Computed values

solid Hf(C12H14NO)2(NMe2)2 (C12H14NO has SMILES CC([O-])=CC(C)=Nc1ccc(C)cc1), molecular crystal, space group P21/c, 4 formula units per primitive cell / rev-vdW-DF2 / density: 1.580 g/cm^3 / lattice repeat distance along the unique axis: 8.916 Å
SF6 adsorbed on bare Cu(111), coverage 1.14 per nm², reacted: split into SF3 (unbound) and 3 × F (on Cu), 3 S-F bonds opened / vdW-DF2 (remark: the same calculation in r2SCAN+rVV10 missed its lab check; other products may be lower) / adsorption energy of the reacted state relative to the gas-phase molecule (negative if exothermic): -3.20 eV
single gas-phase pair of neutral Ne and Hg atoms, zero of energy at infinitely separated atoms, lowest electronic state obtained / scalar-relativistic PBE0 (remark: not checked against measurements) / E$_{int}$ at R = 0.25 Å: 7689.2 eV / E$_{int}$ at R = 0.3 Å: 4933.9 eV / E$_{int}$ at R = 0.35 Å: 3323.2 eV / E$_{int}$ at R = 0.4 Å: 2329.3 eV / E$_{int}$ at R = 0.45 Å: 1675.2 eV / E$_{int}$ at R = 0.5 Å: 1224.4 eV
reaction NH* → H* + N* on N/Ti-terminated TiN(100) / harmonic transition-state theory on rev-vdW-DF2 (remark: this method missed its lab check on barriers) / log10(k$_{f}$/s⁻¹) at 200 °C: -10.4 / log10(k$_{f}$/s⁻¹) at 300 °C: -6.5 / log10(k$_{f}$/s⁻¹) at 400 °C: -3.7 / log10 of the backward rate constant in site⁻¹ s⁻¹ at 300 °C and unit coverages: 6.0
the gas-phase dissociative ionization e⁻ + AuF3 → AuF2⁺ + F + 2 e⁻ / r2SCAN-D4//ωB97X-D3(BJ) (remark: not checked against measurements) / minimum energy thermochemically required for the reaction at 0 K: 13.73 eV
a-InGaZnO$_{4}$ (low density, 5.53 g/cc), Ga atom (neighbours O at 1.83, 1.87 and 1.95 Å; nearest metal Ga at 2.76 Å; 1.83 Å from the defect) with the most spin in its sphere at an O vacancy (charge +1; the missing O was bonded to 3 In and 1 Ga; nearest metals Ga at 1.8 Å, In at 2.3 Å, In at 2.5 Å, In at 2.7 Å and Ga at 3.3 Å) / LAK on r2SCAN geometries (remark: a learned potential made the glass; this form is never the stable one in HSE06) / s contribution to the local spin moment in the PAW sphere: 0.152 electrons / on-site p spin magnetisation within the PAW radius: 0.127 electrons / d contribution to the atomic spin moment inside the PAW sphere: -0.004 electrons
In-Ga-Zn oxide (amorphous, 2:1:1 metal atomic ratio), O atom (bonded to 1 In, 1 Ga and 1 Zn; 2.74 Å from the defect) at interstitial H (charge +1; as a hydroxyl; nearest metals Zn at 2.5 Å, Ga at 2.5 Å, In at 2.6 Å, Ga at 2.7 Å and In at 2.8 Å) / LAK on r2SCAN geometries (remark: such values missed their lab check; a learned potential made the glass; the sign means little, as η is near 1) / NQCC C_Q for ¹⁷O: 2.41 MHz
single gas-phase pair of neutral H and As atoms, lowest-lying state found, unrestricted orbitals / scalar-relativistic r2SCAN / mean-square total spin ⟨S²⟩ at a distance of 0.25 Å: 2.01 / mean-square total spin ⟨S²⟩ at a distance of 0.3 Å: 2.01 / mean-square total spin ⟨S²⟩ at a distance of 0.35 Å: 2.01 / mean-square total spin ⟨S²⟩ at a distance of 0.4 Å: 2.01 / mean-square total spin ⟨S²⟩ at a distance of 0.45 Å: 2.01 / mean-square total spin ⟨S²⟩ at a distance of 0.5 Å: 2.01
amorphous In-Ga-Zn oxide (In:Ga:Zn = 1:1:2), O atom (bonded to 2 In and 2 Zn; 2.64 Å from the defect) at an O vacancy (charge 0; the missing O was bonded to 3 In and 1 Zn; nearest metals In at 1.8 Å, Zn at 1.8 Å, In at 2.2 Å, In at 2.9 Å and Zn at 3.7 Å) / r2SCAN meta-GGA (remark: such values missed their lab check; a learned potential made the glass) / NQCC C_Q for ¹⁷O: 2.24 MHz / asymmetry η$_{Q}$ of the quadrupole coupling tensor: 0.73
clean tungsten (110) surface, reaction Ta(NMe2)5 → Ta(NMe2)4* + NMe2* (Ta(NMe2)5 = pentakis(dimethylamido)tantalum) at a full inhibitor layer of aniline (bound by aniline → C6H6N* + ½ H2; 2.0 per nm²), less one molecule per cell,, in-plane cell area 1.48 nm², pressure of the gas 10 Pa / transition-state theory on optB88-vdW//r2SCAN+rVV10 (remark: not checked against measurements; a lower path may exist; with estimated vibrations) / k$_{B}$ T² d ln k/dT for the reaction from the adsorbed state at 250 °C: 0.84 eV / log k (base 10, k in s⁻¹) for the surface reaction from the adsorbed state at 250 °C: 1.5 / log10 of the site-normalised forward rate (s⁻¹) at 250 °C, reverse step neglected: -2.4
periodic bulk crystal of Sc$_{2}$O$_{3}$ (Ia-3), etch reaction 1/2 Sc2O3(s) + 3 HCOOH(g) → Sc(HCOO)3(g) + 1.5 H2O(g) / HSE06-D3(BJ)//r2SCAN+rVV10 (remark: only r2SCAN+rVV10 has a lab check's verdict) / overall ΔE per removed atom: 1.02 eV
product complex of the gas-phase ligand exchange MoO2Cl2 + Al(N(CH3)2)3 → MoO2(N(CH3)2)Cl + Al(N(CH3)2)2Cl, 2S+1 = 1 / ωB97X-D3(BJ) / interatomic distance R(Mo-Cl) for the bond cleaved during the reaction: 4.07 Å / Mayer bond order of the reaction's scissile Mo–Cl bond: 0.00 / interatomic distance R(Al-N) for the bond cleaved during the reaction: 3.86 Å / Mayer bond order of the reaction's scissile Al–N bond: 0.00 / distance between the Mo and N atoms that become bonded in the reaction: 1.87 Å / MBO(Mo–N) for the bond formed during the reaction: 1.26
wet chemical oxidation of the Si-Si bond of SiH$_{2}$(OH)-SiH(SiH$_{3}$)$_{2}$ (Si cluster model) with aqueous H$_{2}$O$_{2}$, extra explicit H2O: 3, etchant: 1 mol/L, reaction type: multistep oxidation / B3LYP-D4/C-PCM (remark: this method missed its lab check) / free energy difference at 25 °C between the two points that fix the ωB97M-V barrier (upper minus lower): 81.0 kJ/mol
reactant complex of the gas-phase protolysis Ir(EtCp)(cod) + HCOOH → Ir(HCOO)(cod) + EtCpH, singlet; EtCpH: 1-ethylcyclopentadiene, cod: 1,5-cyclooctadiene / PW6B95-D3(BJ)//ωB97X-D3(BJ) (remark: not checked against measurements) / enthalpy relative to the separated reactants at 298 K: -36.2 kJ/mol
In,Ta-codoped polar orthorhombic Hf$_{0.5}$Zr$_{0.5}$O$_{2}$ (Pca2₁) with 6.25% In and 6.25% Ta on the cation sites, zero stress, single Hf$_{14}$Zr$_{14}$In$_{2}$Ta$_{2}$O$_{64}$ SQS, single domain, axis 1 ∥ long axis, axis 3 ∥ P (fluorite reference) / DFT (PBEsol) (remark: not checked against measurements) / e33: -1.47 C/m2 / e31: -1.85 C/m2 / e32: -1.55 C/m2 / e15: -0.27 C/m2 / e24: 0.71 C/m2
Nb3 Si2 (P4/mbm), r²SCAN geometry / HSE06 hybrid DFT / ⟨v$_{F}$⟩: 5.17 ×10⁵ m/s
model SiOCH: methylated a-SiO$_{2}$, 2.8 Si-CH$_{3}$ nm⁻², 1.4 OH nm⁻², reaction O-H* + Ru(PhEt)(Et-chd) → O-Ru(PhEt)(Et-chd·H)* (Ru(PhEt)(Et-chd) = (1-ethyl-1,4-cyclohexadiene)(ethylbenzene)ruthenium) at a full inhibitor layer of (dimethylamino)trimethylsilane (bound by SiMe3(NMe2) + H* → SiC3H9* + C2H7N; 0.7 per nm²), in-plane cell area 1.45 nm², pressure of the gas 10 Pa / transition-state theory on rev-vdW-DF2//r2SCAN+rVV10 (remark: not checked against measurements; a spectator ligand has slipped on or left its metal; crowded by its periodic images; one patch of a glass that a learned potential made; the slab may have a lower form; with estimated vibrations) / k$_{B}$ T² d ln k/dT for the reaction from the adsorbed state at 250 °C: 2.18 eV / log k (base 10, k in s⁻¹) for the surface reaction from the adsorbed state at 250 °C: -8.4 / log10 of the site-normalised forward rate (s⁻¹) at 250 °C, reverse step neglected: -17.1
S-covered Ni(100) at a coverage of 16.7 S atoms/nm², starting from the clean surface, reaction H2S(g) → S(surface) + H2(g), A = 0.96 nm² per surface cell / rev-vdW-DF2//r2SCAN+rVV10 (remark: r2SCAN+rVV10 missed its lab check; a rebuilt layer, which a real surface needn't reach; its electronic state is in doubt) / cumulative average reaction energy up to this coverage, starting from zero: -1.49 eV
Si2 V1 (P6$_{2}$22), unsupported 0.21-nm-thick nanosheet with (0001) faces, made, 1 monolayer / PBEsol on rescaled r2SCAN geometries (remark: this method missed its lab check on elements' work functions) / work function: 4.73 eV
reaction Ir(EtCp)(cod)* → Ir(cyclo[CH2CH2CHCHCH2CHCHCH])(EtCp)* + H* on Al/Ir-terminated IrAl(110), cod: 1,5-cyclooctadiene / harmonic transition-state theory on rev-vdW-DF2 (remark: this method missed its lab check on barriers) / log10(k$_{f}$/s⁻¹) at 200 °C: 8.6 / log10(k$_{f}$/s⁻¹) at 300 °C: 9.3 / log10(k$_{f}$/s⁻¹) at 400 °C: 9.9 / log10 of the backward rate constant in site⁻¹ s⁻¹ at 300 °C and unit coverages: -3.9 / log10 of the reactive uptake coefficient per gas-surface collision at T = 300 °C: -0.5
bixbyite In$_{2}$O$_{3}$, B at an interstitial site, N$_{defect}$ = 1e20 cm^-3, charge state +3, free-carrier scattering omitted / r2SCAN + T-matrix and Boltzmann transport (remark: this method missed its lab check on dopants that give free carriers; the defect's scattering is probably a little low) / mean defect scattering rate of 0.5 THz phonons: 0.17 ns⁻¹ / mean defect scattering rate of 1 THz phonons: 3.0 ns⁻¹ / mean defect scattering rate of 1.5 THz phonons: 18 ns⁻¹ / mean defect scattering rate of 2 THz phonons: 64 ns⁻¹ / mean defect scattering rate of 3 THz phonons: 150 ns⁻¹ / mean defect scattering rate of 4 THz phonons: 130 ns⁻¹
In-Ga-Zn oxide (amorphous, 3:1:1 metal atomic ratio), O atom (bonded to 3 In and 1 Zn; 3.21 Å from the defect) at an O vacancy holding one H (charge +1; as H on metal; the missing O was bonded to 3 In; nearest metals In at 2.0 Å, In at 2.1 Å, In at 2.2 Å, In at 3.2 Å and Ga at 3.6 Å) / r2SCAN meta-GGA (remark: not checked against measurements; a learned potential made the glass; without the cell's charged background, about 0.2 eV higher per unit of positive charge; with the core hole its sign may differ) / initial-state O 1s core-level binding energy shift relative to the O average in the defect-free film: -0.13 eV / O 1s binding energy shift without final-state effects, relative to the same atom in the absence of the defect: 0.20 eV
reaction CO* → C* + O* on Ni/Si-terminated NiSi(010) (axes b < a < c) / RPBE//rev-vdW-DF2 (remark: not checked against measurements) / surface reaction energy ΔE, each adsorbate in its own cell: -0.62 eV
HfCp adsorbed on Si-terminated HfSi(210) (axes b < c < a) / rev-vdW-DF2 (remark: this method missed its lab check) / formation energy w.r.t. Hf(s) + CH$_{4}$(g) + H$_{2}$(g): 4.38 eV